1. F2ILiO2 in Imma, No. 74: r2SCAN+rVV10 formation energy -1.53 eV/atom